Calculations on an unsupported (100) nanosheet comprising 6 cationic layers of t-HfO₂ (P42/nmc) (hkl relative to a 3.6 Å × 3.6 Å × 5.2 Å cell, unpassivated) with HSE06 on r²SCAN+rVV10 geometries (remark: not checked against measurements; the film left that phase as it relaxed, and what it became depends on the search) yield a surface excess energy per unit area relative to the parent crystal, averaged over both sides of 1.151 J/m², an energy above the bulk monoclinic (P21/c) polymorph of 595.2 meV per cation and an absolute difference in E_vac between the top and bottom surfaces of 0.00 eV.
With one-shot HSE06 on r²SCAN+rVV10 orbitals and geometries, we obtain for a substrate-free ZrO₂ film with a thickness of 6 cation layers, cut parallel to the (101) plane of the polar Pca21 crystal (bulk polarization along c, pristine surfaces) (remark: not checked against measurements; includes the effect of the field from its faces' net charge; it may have no barrier to the lower form; only metastable) a surface excess energy per unit area relative to the parent crystal, averaged over both sides of 1.691 J/m² and an energy above the bulk monoclinic (P21/c) polymorph of 714.7 meV per cation.